Calculated properties

formula & space group & case & functional & remark & result \\
\hline
pyrite-type lead dioxide & - & -1% isotropic strain within the (001) plane & WC & - & strain energy 1.636 meV/atom; average in-plane normal stress (+ tensile, − compressive) -1.935 GPa \\
LaAg3Sb2 & P-3m1 & +3.38% shear strain between [1-100] and [11-20] & PBEsol & - & strain energy 3.631 meV/atom; shear stress 1.482 GPa \\
Sc5PSe4 & I4/m & -0.8% uniaxial strain along [100] & MACE-MPA-0 (machine-learned potential) & - & strain energy 0.513 meV/atom; uniaxial stress (+ tensile, − compressive) -1.025 GPa \\
GaPu & I4/mmm & +2.25% uniaxial deformation along [110] & SevenNet-0 (machine-learned potential) & doubtful & strain energy 3.066 meV/atom; uniaxial stress (+ tensile, − compressive) 1.866 GPa \\
MnPd4Ti3 & P4/mmm & -2.4% (001) biaxial strain, out-of-plane dimension fixed & PET-OMat-S (machine-learned potential) & - & strain energy 18.84 meV/atom; average in-plane normal stress (+ tensile, − compressive) -8.822 GPa \\
BaSrZr2O6 & Amm2 & -1% biaxial strain in the (100) plane & rigid-ion Morse (force field) & doubtful & strain energy 4.109 meV/atom; average in-plane normal stress (+ tensile, − compressive) -4.645 GPa \\
weberite-type La3NbO7 & Pnma & +1.2% isotropic strain within the (100) plane & PET-OMat-S (machine-learned potential) & - & strain energy 2.608 meV/atom; average in-plane normal stress (+ tensile, − compressive) 2.205 GPa \\
Co5Al4 & I4/mmm & -4.5% biaxial strain in the (001) plane, other dimensions held & PBEsol & - & strain energy 62.59 meV/atom; average in-plane normal stress (+ tensile, − compressive) -21.05 GPa \\
Ga6InP4Sb3 & Cm & uniaxially strained by +1.5% along [010], zero transverse strain & PBEsol & - & strain energy 1.819 meV/atom; uniaxial stress (+ tensile, − compressive) 1.728 GPa \\
Ba2WO5 & Pnma & +1% biaxial strain in the (001) plane & r2SCAN & - & strain energy 1.183 meV/atom; average in-plane normal stress (+ tensile, − compressive) 1.465 GPa \\
bismuth oxide & P-421c & -0.5% uniaxial deformation along [110] & PBEsol & - & strain energy 0.188 meV/atom; uniaxial stress (+ tensile, − compressive) -0.362 GPa \\
TiCoPtAl & Pmma & +0.75% uniaxial strain along [010] & EAM (force field) & - & strain energy 0.209 meV/atom; uniaxial stress (+ tensile, − compressive) 0.618 GPa \\
C12H8O4S4 & C2221 & +2.4% biaxial strain in the (001) plane & r2SCAN+D3(BJ) & - & strain energy 1.831 meV/atom; average in-plane normal stress (+ tensile, − compressive) 0.976 GPa \\
HP3-silicon disulfide & - & shear strain of +1.2% between the [110] and [001] directions & r2SCAN & - & strain energy 0.365 meV/atom; shear stress 0.434 GPa \\
Al2As3In & Imm2 & -1% uniaxial deformation along [001] & SevenNet-0 (machine-learned potential) & - & strain energy 0.390 meV/atom; uniaxial stress (+ tensile, − compressive) -0.490 GPa \\
CuPt & C2 & -3.6% (100) biaxial strain, out-of-plane dimension fixed & PBEsol & - & strain energy 65.91 meV/atom; average in-plane normal stress (+ tensile, − compressive) -23.97 GPa \\
SiO2 & P6222 & +1.6% uniaxial strain along [0001], other dimensions held & non-SCC DFTB (tight binding) & - & strain energy 2.198 meV/atom; uniaxial stress (+ tensile, − compressive) 3.358 GPa \\
Al3As5In4Sb2 & R3m & -2.4% (10-10) biaxial strain, out-of-plane dimension fixed & PET-OMat-S (machine-learned potential) & - & strain energy 13.35 meV/atom; average in-plane normal stress (+ tensile, − compressive) -3.235 GPa \\
Al3GaN2P2 & P3m1 & +1.5% isotropic strain within the (11-20) plane & MACE-MPA-0 (machine-learned potential) & - & strain energy 4.025 meV/atom; average in-plane normal stress (+ tensile, − compressive) 2.751 GPa \\
UFeGa5 & P4/mmm & +3% uniaxial strain along [110], other dimensions held & SevenNet-0 (machine-learned potential) & - & strain energy 5.929 meV/atom; uniaxial stress (+ tensile, − compressive) 3.541 GPa \\
Fe5Pt4Ni & P4/mmm & -0.75% uniaxial strain along [001] & HSE06 & doubtful & strain energy 0.503 meV/atom \\
FMg6NSiSn & F-43m & -2.4% uniaxial deformation along [111] & PBEsol & - & strain energy 3.348 meV/atom; uniaxial stress (+ tensile, − compressive) -2.739 GPa \\
GeO8Sn3 & Pmmm & +1% (010) biaxial strain, out-of-plane dimension fixed & PET-OMat-S+D3(BJ) (machine-learned potential) & - & strain energy 3.606 meV/atom; average in-plane normal stress (+ tensile, − compressive) 4.782 GPa \\
C4F6 & R-3m & +2% isotropic strain within the (0001) plane & PBEsol+D3(BJ) & - & strain energy 1.489 meV/atom; average in-plane normal stress (+ tensile, − compressive) 0.925 GPa \\